First-principles data

formula & symmetry & case & theory & remark & result \\
\hline
α-quartz SiO2 & P3221 & As on Si's site next to B on Si's site, charge 0, atom: B with 4 O at 1.42 to 1.71 Å, part of the defect & HSE06 ΔSCF on r2SCAN geometries & such values missed their lab check, which had only other elements & core-level B 1s binding-energy shift (relative to B on Si's site at charge -1) 1.37 eV \\
non-crystalline Ga-Zn oxide of metal composition Ga:Zn = 2:1 & - & O atom (bonded to 3 Ga and 1 Zn; 2.94 Å from the defect) at an O vacancy holding one H (charge +1; as H on metal; the missing O was bonded to 2 Ga and 2 Zn; nearest metals Ga at 1.8 Å, Zn at 2.1 Å, Ga at 2.4 Å, Zn at 2.6 Å and Ga at 3.4 Å) & DFT-r2SCAN & such values missed their lab check; a learned potential made the glass & quadrupole coupling C_Q of ¹⁷O -2.99 MHz; field-gradient asymmetry η 0.89 \\
adsorbate-free β-Si$_{3}$N$_{4}$(0001) & - & surface N atom (bonded to 2 Si, and to C of the adsorbate; 0.4 Å below the adsorbate-free surface's top heavy atom) beside intact adsorbed acetylacetone (enol), coverage 0.67 × 10¹⁴ cm⁻² & PBEsol ΔSCF on r2SCAN+rVV10 geometries & its lab check passed, but had no case like this; the surface is metastable, as it has a lower form; at best metastable, as a reacted form is lower & core-level N 1s binding energy (from the vacuum level of the adsorbate-free surface, calibrated to one measured line) 403.52 eV; core-level N 1s binding-energy shift (relative to the substrate's own line) 0.71 eV \\
gas-phase negative ion formation via e⁻ + PdOF → PdO⁻ + F & - & - & CCSD(T)//ωB97X-D3(BJ) & not checked against measurements & thermochemical threshold energy at 0 K 2.08 eV \\
gaseous AuI2 & - & name: gold diiodide & B2GP-PLYP-D3(BJ)//ωB97X-D3(BJ) & not checked against measurements; includes a large, rough spin-orbit shift & adiabatic electron affinity 4.00 eV \\
low-density amorphous InGaZnO$_{4}$ (5.53 g/cm³) containing one interstitial H$_{2}$ molecule & - & mean across sites adjacent to voids & HSE06 + transition-state theory with r2SCAN prefactors & a learned potential made the glass; not checked against measurements & log10 of the lowest-barrier hop's rate per second (charge 0, H2 moves to another place, at 100 °C) 3.4; log10 of the lowest-barrier hop's rate per second (charge 0, H2 moves to another place, at 250 °C) 5.8; log10 of the lowest-barrier hop's rate per second (charge 0, H2 moves to another place, at 400 °C) 7.2 \\
InAs (F-43m) with a substitutional cadmium concentration of 1.1×10²¹ cm⁻³ (6.25% of the indium sublattice) & - & ordered neutral dopants, r2SCAN+rVV10 lattice parameters of the pristine host, spin-orbit coupling neglected & HSE06 on r2SCAN geometries & not checked against measurements & Fermi level below the valence band edge 0.281 eV; Fermi level below the conduction band edge 0.654 eV \\
wurtzite GaN & P63mc & interstitial N, charge +1, Cs symmetry, local vibrational mode: the 2nd highest of 2, in a phonon gap & RPBE at r2SCAN's lattice & its lab check passed, but had no case like this & harmonic wavenumber 394 cm-1 \\
reaction N$_{2}$H$_{4}$* + F* → NH$_{2}$NH* + HF* on the N/Ti-terminated TiN(100) surface & - & - & r2SCAN+rVV10//rev-vdW-DF2 & the same calculation in rev-vdW-DF2 missed its lab check; freeing the products takes more than this barrier; only an estimate, as no saddle converged; a reactant or product has no intact minimum & activation barrier from the separately adsorbed reactants 1.27 eV \\
vacancy-compensated Cd-doped Pca2₁ HfO$_{2}$, Cd on 6.25% of cation sites and vacancies on 3.12% of O sites & - & zero external stress, random alloy modelled by one Hf$_{30}$Cd$_{2}$O$_{62}$ SQS & r2SCAN+rVV10 & - & volume per cation site 33.35 Å³; mean polar displacement of the anions from their fluorite sites 0.275 Å \\
the gas-phase ion-pair formation e⁻ + TaO2H → Ta(O)H⁺ + O⁻ + e⁻ & - & - & B2GP-PLYP-D3(BJ)//ωB97X-D3(BJ) & not checked against measurements; a ground state's spin is unsure & thermochemical threshold energy at 0 K 13.63 eV \\
monoclinic β-Ga$_{2}$O$_{3}$ (C2/m) with 2.5% of the Ga atoms replaced by Ti (9.5×10²⁰ cm⁻³) & - & ordered array of neutral impurities, 6 nearest-neighbor O, pure host's r2SCAN lattice, spin-orbit coupling neglected & TASK on r2SCAN geometries & not checked against measurements & calculated mean energy of the majority-spin impurity band in the gap (above the valence band edge) 3.93 eV; calculated bottom of the majority-spin impurity band in the gap (above the valence band edge) 3.92 eV; calculated top of the majority-spin impurity band in the gap (above the valence band edge) 3.93 eV; filling of the majority-spin impurity band in the gap 99 %; share on Ti of the majority-spin impurity band in the gap 89 %; share on Ti's neighbors of the majority-spin impurity band in the gap 5 % \\